First-principles data

Crystal	Symmetry	Method	Remark	Result
SrYAgSe$_3$	Cmcm, no. 63	r²SCAN+rVV10	-	highest phonon frequency 221 cm-1; highest longitudinal phonon frequency at gamma 221 cm-1
BiCoRuO$_6$	P312, no. 149	r²SCAN+U	may be too low, without LO-TO splitting	highest phonon frequency 650 cm-1
Lu$_3$BiO$_3$	C2/m, no. 12	r²SCAN	may be too low, without LO-TO splitting	highest phonon frequency 566 cm-1
tetradymite (Bi14Te13S8)	R-3	r²SCAN+rVV10	-	highest phonon frequency 235 cm-1
SrTi(BO$_3$)$_2$	R$\bar{3}$, no. 148	r²SCAN	-	highest phonon frequency 1401 cm-1; highest longitudinal phonon frequency at gamma 1400 cm-1; mean phonon frequency 517 cm-1; Debye temperature of the mean phonon frequency 991 K; widest phonon gap 205 cm-1; zero point energy 96.1 meV/atom
ZnInF$_5$	C2/c, no. 15	r²SCAN	-	highest phonon frequency 644 cm-1; highest longitudinal phonon frequency at gamma 644 cm-1; mean phonon frequency 254 cm-1; Debye temperature of the mean phonon frequency 487 K; widest phonon gap 23 cm-1; zero point energy 47.3 meV/atom
Ag$_3$Cu$_2$F$_7$	I4/mmm, no. 139	r²SCAN	has imaginary modes; may be too low, without LO-TO splitting	highest phonon frequency 519 cm-1
Sr4P2O	Cmce	r²SCAN+rVV10	-	highest phonon frequency 469 cm-1; mean phonon frequency 165 cm-1; Debye temperature of the mean phonon frequency 316 K; widest phonon gap 78 cm-1; zero point energy 30.7 meV/atom; isochoric specific heat at 298 K 0.381 J/(g K)